Simulation summary

Compound & Symmetry & System & Theory & Result & measured \\
\hline
K3AgS2 & Ibam & - & r2SCAN+rVV10 & volumetric mass density 2.59 g/cm^3; signed distance to the hull of all other phases (positive above) 36 meV/atom; cohesive energy 3.02 eV atom⁻¹ & - \\
molybdenum rhenium ruthenium boride MoReRuB & Amm2, orthorhombic & - & DFT (r2SCAN) & volumetric mass density 13.30 g/cm^3; signed distance to the hull of all other phases (positive above) 77 meV/atom; cohesive energy 6.64 eV atom⁻¹; DOS at E$_{F}$ 0.80 per eV per atom & - \\
cesium copper oxide Cs$_{4}$Cu$_{3}$O$_{4}$ & I4/mmm, tetragonal & - & r2SCAN+rVV10 & volumetric mass density 4.93 g/cm^3; signed distance to the hull of all other phases (positive above) 228 meV/atom; cohesive energy 3.37 eV atom⁻¹ & - \\
Br1 Eu3 O4 & Cmcm, orthorhombic & - & DFT (PBE) & volumetric mass density 7.20 g/cm^3; signed distance to the hull of all other phases (positive above) 44 meV/atom; cohesive energy 5.14 eV atom⁻¹; DOS at E$_{F}$ 2.01 per eV per atom & Br1 Eu3 O4 (orthorhombic): density = 6.8 g/cm³ \\
C7 Cs2 N10 & P1, triclinic & - & r2SCAN+rVV10 & volumetric mass density 2.58 g/cm^3; signed distance to the hull of all other phases (positive above) 42 meV/atom; cohesive energy 5.59 eV atom⁻¹ & - \\
Ca1 Ge1 Mg3 N4 & Cm, monoclinic & - & DFT (r2SCAN) & volumetric mass density 3.49 g/cm^3; signed distance to the hull of all other phases (positive above) 48 meV/atom; cohesive energy 4.22 eV atom⁻¹ & - \\
strontium copper oxide SrCu$_{2}$O$_{4}$ & I4$_{1}$/a, tetragonal & - & DFT (PBE) & volumetric mass density 5.31 g/cm^3; signed distance to the hull of all other phases (positive above) -109 meV/atom; cohesive energy 4.29 eV atom⁻¹ & - \\
potassium vanadium telluride KVTe$_{2}$ & P$\bar{3}$m1, trigonal & - & r2SCAN+rVV10 & volumetric mass density 4.91 g/cm^3; cohesive energy 3.53 eV atom⁻¹; DOS at E$_{F}$ 0.997 per eV per atom & - \\
Cl3 Cr2 O3 Sc1 & Pmmn, orthorhombic & - & r2SCAN+rVV10 & volumetric mass density 3.36 g/cm^3; signed distance to the hull of all other phases (positive above) 48 meV/atom; cohesive energy 5.15 eV atom⁻¹ & - \\
La1 O4 P1 & I4$_{1}$/amd, tetragonal & - & DFT (r2SCAN) & volumetric mass density 4.69 g/cm^3; signed distance to the hull of all other phases (positive above) 42 meV/atom; cohesive energy 6.37 eV atom⁻¹ & La1 O4 P1 (monazite, P21/c): density = 5.08 g/cm³ (calculated from cell) \\
lithium silver oxide LiAgO$_{2}$ & Pmmm, orthorhombic & - & DFT (r2SCAN) & volumetric mass density 5.03 g/cm^3; cohesive energy 3.34 eV atom⁻¹ & - \\
rhodium tin boride Rh$_{3}$SnB & P4/mbm, tetragonal & - & DFT (PBE) & volumetric mass density 10.24 g/cm^3; signed distance to the hull of all other phases (positive above) -39 meV/atom; cohesive energy 5.75 eV atom⁻¹; DOS at E$_{F}$ 0.18 per eV per atom & - \\
Ac6NiI10 & P-1 & - & r2SCAN+rVV10 & volumetric mass density 5.83 g/cm^3; signed distance to the hull of all other phases (positive above) 33 meV/atom; cohesive energy 3.95 eV atom⁻¹ & - \\
silver carbide AgC & P$\bar{6}$m2, hexagonal & - & DFT (r2SCAN) & volumetric mass density 5.21 g/cm^3; signed distance to the hull of all other phases (positive above) 923 meV/atom; cohesive energy 4.32 eV atom⁻¹ & - \\
B2 TiRu & Pm-3m & - & DFT (PBE) & volumetric mass density 8.45 g/cm^3; signed distance to the hull of all other phases (positive above) -513 meV/atom; cohesive energy 6.77 eV atom⁻¹; DOS at E$_{F}$ 0.26 per eV per atom & - \\
manganese vanadium oxide Mn$_{3}$VO$_{4}$ & Pm$\bar{3}$m, cubic & - & r2SCAN+U & volumetric mass density 5.40 g/cm^3; signed distance to the hull of all other phases (positive above) 43 meV/atom & - \\
Zn3Ga2Te2O12 & C2 & - & DFT (r2SCAN) & volumetric mass density 5.81 g/cm^3; cohesive energy 4.06 eV atom⁻¹ & - \\
lithium lutetium telluride LiLuTe$_{2}$ & P$\bar{3}$m1, trigonal & - & r2SCAN+rVV10 & volumetric mass density 6.68 g/cm^3; signed distance to the hull of all other phases (positive above) -47 meV/atom; cohesive energy 4.26 eV atom⁻¹ & - \\
LiGdPb6 & P63/mmc & - & DFT (r2SCAN) & volumetric mass density 10.25 g/cm^3; signed distance to the hull of all other phases (positive above) 16 meV/atom; cohesive energy 3.07 eV atom⁻¹; DOS at E$_{F}$ 0.52 per eV per atom & - \\
Fe-Ni-Be compound FeNiBe$_{6}$ & Pmmm, orthorhombic & - & DFT (r2SCAN) & volumetric mass density 4.20 g/cm^3; cohesive energy 4.21 eV atom⁻¹; DOS at E$_{F}$ 0.224 per eV per atom & - \\
SnSiO4 & I41/amd & no spin & DFT (r2SCAN) & volumetric mass density 5.52 g/cm^3; cohesive energy 5.51 eV atom⁻¹ & - \\
silver nickel fluoride Ag$_{3}$NiF$_{6}$ & P4/mmm, tetragonal & - & r2SCAN+U & volumetric mass density 5.82 g/cm^3; signed distance to the hull of all other phases (positive above) 88 meV/atom & - \\
Th-Ru-Pt-Al compound Th$_{3}$RuPt$_{2}$Al$_{3}$ & P$\bar{6}$2m, hexagonal & - & DFT (r2SCAN) & volumetric mass density 11.18 g/cm^3; signed distance to the hull of all other phases (positive above) -8 meV/atom; cohesive energy 6.15 eV atom⁻¹; DOS at E$_{F}$ 0.53 per eV per atom & - \\
cesium zinc bromide Cs$_{2}$ZnBr$_{4}$ & Pnma, orthorhombic & - & r2SCAN+rVV10 & volumetric mass density 4.20 g/cm^3; signed distance to the hull of all other phases (positive above) -18 meV/atom; cohesive energy 2.99 eV atom⁻¹ & - \\
Na7 S13 Sb6 & R$\bar{3}$, rhombohedral & - & DFT (r2SCAN) & volumetric mass density 3.64 g/cm^3; signed distance to the hull of all other phases (positive above) 35 meV/atom; cohesive energy 3.15 eV atom⁻¹; DOS at E$_{F}$ 0.35 per eV per atom & - \\
sodium technetium palladium arsenide Na$_{3}$Tc$_{2}$PdAs$_{3}$ & P2$_{1}$/m, monoclinic & - & DFT (r2SCAN) & volumetric mass density 5.67 g/cm^3; cohesive energy 3.60 eV atom⁻¹; DOS at E$_{F}$ 0.421 per eV per atom & - \\
Ni1 O4 Te1 & I4$_{1}$/a, tetragonal & - & DFT (r2SCAN) & volumetric mass density 6.31 g/cm^3; signed distance to the hull of all other phases (positive above) -53 meV/atom; cohesive energy 4.17 eV atom⁻¹ & - \\
Lu-Zn compound Lu$_{2}$Zn$_{17}$ & R$\bar{3}$m, rhombohedral & - & DFT (r2SCAN) & volumetric mass density 8.43 g/cm^3; signed distance to the hull of all other phases (positive above) -25 meV/atom; cohesive energy 2.01 eV atom⁻¹; DOS at E$_{F}$ 0.21 per eV per atom & - \\
Ba2 N3 P1 & Cmcm, orthorhombic & - & DFT (PBE) & volumetric mass density 5.49 g/cm^3; signed distance to the hull of all other phases (positive above) 51 meV/atom; cohesive energy 4.65 eV atom⁻¹ & - \\
Y-Pt-In compound YPt$_{2}$In & P6$_{3}$/mmc, hexagonal & - & hybrid DFT (HSE06) & volumetric mass density 12.22 g/cm^3; signed distance to the hull of all other phases (positive above) -34 meV/atom & - \\
Rb1 Sb2 Se4 & P$\bar{1}$, triclinic & - & r2SCAN+rVV10 & volumetric mass density 5.12 g/cm^3; signed distance to the hull of all other phases (positive above) -15 meV/atom; cohesive energy 3.05 eV atom⁻¹ & - \\
U-Hf-Tc compound UHfTc$_{2}$ & Fm$\bar{3}$m, cubic & - & DFT (PBE) & volumetric mass density 13.85 g/cm^3; signed distance to the hull of all other phases (positive above) 87 meV/atom; cohesive energy 6.80 eV atom⁻¹; DOS at E$_{F}$ 2.36 per eV per atom & - \\